r²SCAN predicts that the Fd-3m silicon host with magnesium impurities at 3.12% occupancy of the Si site (1.5×10²¹ cm⁻³) (periodic array of neutral dopants, at the undoped r2SCAN lattice, site symmetry -43m) (remark: not checked against measurements; the moment in the relaxation may come from a coarse k-mesh) has a total moment μ$_{tot}$ per dopant of 0.89 μB.
TASK on r2SCAN+rVV10 geometries gives HfS2 (P-3m1) with P on 1.04% of the S sites (3.1×10²⁰ cm⁻³) (bulk layered crystal, periodic array of neutral dopants, at the undoped r2SCAN+rVV10 lattice, no spin-orbit coupling) (remark: not checked against measurements) a total moment μ$_{tot}$ per dopant of 1 μB, a P magnetic moment of 0.34 μB and a magnetic moment on the ligands of P of 0.01 μB.
LAK on r2SCAN+rVV10 geometries predicts that phosphorus-doped 2H-MoSe$_{2}$ (P63/mmc) at a doping level of 5.0×10²⁰ atoms/cm³ (1.56% Se-site substitution) (bulk layered crystal, periodic array of neutral dopants, at the undoped r2SCAN+rVV10 lattice, no spin-orbit coupling) (remark: not checked against measurements) has a total moment μ$_{tot}$ per dopant of 0.26 μB, a P magnetic moment of 0.03 μB and a magnetic moment on the ligands of P of 0.09 μB.
LAK on r2SCAN geometries predicts that MgZnO2 (Pmc21) with Mo on 12.5% of the Mg sites (2.6×10²¹ cm⁻³) (ordered alloy, periodic array of neutral dopants, at the undoped r2SCAN lattice, site symmetry 1, no spin-orbit coupling) (remark: not checked against measurements; the host is distorted throughout the cell; another form is close in energy, and other methods may prefer it) has a total moment μ$_{tot}$ per dopant of 2 μB, a Mo magnetic moment of 1.67 μB and a magnetic moment on the ligands of Mo of 0.16 μB.
HSE06 on r2SCAN geometries predicts that MgZnO$_{2}$ in space group Pmc2₁ doped to 1.3×10²¹ cm⁻³ with W on the Zn sublattice (6.25% of sites) (ordered alloy, periodic array of neutral dopants, at the undoped r2SCAN lattice, site symmetry 1, no spin-orbit coupling) (remark: not checked against measurements; another form is close in energy, and other methods may prefer it) has a total moment μ$_{tot}$ per dopant of 2 μB, a W magnetic moment of 1.44 μB and a magnetic moment on the ligands of W of 0.10 μB.
HSE06 on r2SCAN+rVV10 geometries gives the 2H polytype of MoSe$_{2}$ (P63/mmc) with fluorine replacing 6.25% of the selenium (2.0×10²¹ dopant atoms per cm³) (bulk layered crystal, periodic array of neutral dopants, at the undoped r2SCAN+rVV10 lattice, site symmetry m, no spin-orbit coupling) (remark: not checked against measurements; another form is close in energy, and other methods may prefer it) a total moment μ$_{tot}$ per dopant of 1 μB, a F magnetic moment of 0.04 μB and a magnetic moment on the ligands of F of 1.03 μB.
LAK on r2SCAN geometries gives AlN (space group P63mc) doped with 3.0×10²¹ cm⁻³ Sn (6.25% of the Al sublattice) (periodic array of neutral dopants, at the undoped r2SCAN lattice, no spin-orbit coupling) (remark: not checked against measurements) a total moment μ$_{tot}$ per dopant of 1 μB, a Sn magnetic moment of 0.19 μB and a magnetic moment on the ligands of Sn of 0.46 μB.
LAK on r2SCAN geometries predicts that heavily C-doped GaAlAs$_{2}$ (P-4m2) with 3.12% substitution on the Al sublattice (3.4×10²⁰ cm⁻³) (ordered alloy, periodic array of neutral dopants, at the undoped r2SCAN lattice, no spin-orbit coupling) (remark: not checked against measurements) has a total moment μ$_{tot}$ per dopant of 0.84 μB, a C magnetic moment of 0.11 μB and a magnetic moment on the ligands of C of 0.18 μB.
TASK on r2SCAN geometries gives Hg-doped GaN (P63mc, 1.39% of Ga sites substituted, 6.1×10²⁰ cm⁻³) (periodic array of neutral dopants, at the undoped r2SCAN lattice, no spin-orbit coupling) (remark: not checked against measurements; its carriers are neither clearly free nor bound) a total moment μ$_{tot}$ per dopant of 0.98 μB, a Hg magnetic moment of 0.07 μB and a magnetic moment on the ligands of Hg of 0.43 μB.
TASK on r2SCAN geometries predicts that MgZnO$_{2}$ in space group Pmc2₁ doped to 2.6×10²¹ cm⁻³ with Mo on the Zn sublattice (12.5% of sites) (ordered alloy, periodic array of neutral dopants, at the undoped r2SCAN lattice, site symmetry m, no spin-orbit coupling) (remark: not checked against measurements; the host is distorted throughout the cell; another form is close in energy, and other methods may prefer it) has a total moment μ$_{tot}$ per dopant of 2 μB, a Mo magnetic moment of 1.75 μB and a magnetic moment on the ligands of Mo of 0.02 μB.
TASK on r2SCAN geometries gives zinc-blende SiC (3C, F-43m) with 3.12% Tl substitution on the C sublattice (1.5×10²¹ dopants/cm³) (periodic array of neutral dopants, at the undoped r2SCAN lattice, no spin-orbit coupling) (remark: not checked against measurements) a total moment μ$_{tot}$ per dopant of 1.05 μB, a Tl magnetic moment of 0.24 μB and a magnetic moment on the ligands of Tl of 0.20 μB.
HSE06 on r2SCAN geometries gives 4H-SiC:V (P63mc, [V] = 1.3×10²¹ cm⁻³, 2.78% of C sites) (periodic array of neutral dopants, site beside 4 Si (hexagonal), at the undoped r2SCAN lattice, site symmetry m, no spin-orbit coupling) (remark: not checked against measurements; another form is close in energy, and other methods may prefer it) a total moment μ$_{tot}$ per dopant of 1 μB, a V magnetic moment of 0.85 μB and a magnetic moment on the ligands of V of -0.03 μB.
TASK on r2SCAN geometries gives AlAs (F-43m) with 6.25% of the Al atoms replaced by C (1.4×10²¹ cm⁻³) (periodic array of neutral dopants, at the undoped r2SCAN lattice, no spin-orbit coupling) (remark: not checked against measurements) a total moment μ$_{tot}$ per dopant of 0.93 μB, a C magnetic moment of 0.15 μB and a magnetic moment on the ligands of C of 0.18 μB.
TASK on r2SCAN+rVV10 geometries predicts that manganese-doped 2H-WSe$_{2}$ (P63/mmc) at a doping level of 6.7×10²⁰ atoms/cm³ (4.17% W-site substitution) (bulk layered crystal, periodic array of neutral dopants, at the undoped r2SCAN+rVV10 lattice, site symmetry mm2, no spin-orbit coupling) (remark: not checked against measurements; another form is close in energy, and other methods may prefer it) has a total moment μ$_{tot}$ per dopant of 1 μB, a Mn magnetic moment of 3.01 μB and a magnetic moment on the ligands of Mn of -0.65 μB.
r²SCAN gives 4H-SiC (space group P6₃mc) in which Be replaces 2.78% of the C atoms (1.3×10²¹ cm⁻³) (periodic array of neutral dopants, site beside 4 Si (quasi-cubic), at the undoped r2SCAN lattice, site symmetry 3m, no spin-orbit coupling) (remark: not checked against measurements; another form is close in energy, and other methods may prefer it) a total moment μ$_{tot}$ per dopant of 2 μB, a Be magnetic moment of 0.41 μB and a magnetic moment on the ligands of Be of 0.39 μB.
r²SCAN predicts that heavily N-doped Si$_{3}$Ge (P-4m2) with 1.04% substitution on the Si sublattice (3.8×10²⁰ cm⁻³) (ordered alloy, periodic array of neutral dopants, site beside 4 Si, at the undoped r2SCAN lattice, site symmetry m, no spin-orbit coupling) (remark: not checked against measurements; another form is close in energy, and other methods may prefer it) has a total moment μ$_{tot}$ per dopant of 1 μB, a N magnetic moment of 0.06 μB and a magnetic moment on the ligands of N of 0.24 μB.
LAK on r2SCAN geometries gives MgZnO2 (Pmc21) with Mo on 3.12% of the Mg sites (6.6×10²⁰ cm⁻³) (ordered alloy, periodic array of neutral dopants, at the undoped r2SCAN lattice, site symmetry 1, no spin-orbit coupling) (remark: not checked against measurements; another form is close in energy, and other methods may prefer it) a total moment μ$_{tot}$ per dopant of 3 μB, a Mo magnetic moment of 2.37 μB and a magnetic moment on the ligands of Mo of 0.25 μB.